First-principles data

reconstruction of the clean β-phase Si3N4 (0001) face, decorated with 4.0 chlorine adatoms per nm², reaction Cl(g) → Cl(surface), 1.50 nm² cell by RPBE//r2SCAN+rVV10 (remark: not checked against measurements; a rebuilt layer, which a real surface needn't reach; its edge-sharing tetrahedra may be unusually reactive) → average ΔE of reaction over the coverage range from zero to the present coverage -3.22 eV
anatase TiO2 (I41/amd) with a 6.25% W fraction on the Ti sublattice (1.8×10²¹ cm⁻³), periodic array of neutral dopants, at the undoped r2SCAN lattice, no spin-orbit coupling by LAK on r2SCAN geometries (remark: the same calculation in HSE06 missed its lab check) → optical effective mass of the undoped host in the rigid-band approximation at the same electron concentration 1.51 m₀, unscreened Drude plasma frequency of the pure host with equivalent rigid-band electron doping 1.83 eV
Pca2_1 HfO2(001) ferroelectric capacitor with Si-terminated MoSi2(001) electrodes under short-circuit boundary conditions, 8 cation planes thick, tetragonal MoSi2 strained to fit the film, abrupt single-domain model, polarization counted from cubic fluorite, polarized from bottom to top, with one O moved from the film's outermost layer into the electrode at the top interface, one per 52 Å², neutral cell by r2SCAN+rVV10 (remark: not checked against measurements) → minimum vacancy–oxygen separation after structural relaxation 1.89 Å, minimum vacancy–hafnium separation after structural relaxation 1.84 Å, optimised nearest-neighbour separation of the displaced oxygen from silicon 1.80 Å, optimised nearest-neighbour separation of the displaced oxygen from molybdenum 2.10 Å
rutile SnO2, gallium atom occupying a tin lattice site, net spin 1 μB at charge 0 and 0 μB at charge -1 by DD-r2SCAN + one-dimensional multiphonon theory with HSE06 coupling (remark: the carrier changes its orbital on the way; from an extrapolated curve; near or past the s-wave limit, so it only shows fast capture; such values missed their lab check badly, and real capture can be far faster) → direct nonradiative multiphonon hole capture cross section at room temperature, initial charge state -1 2.2e-12 cm²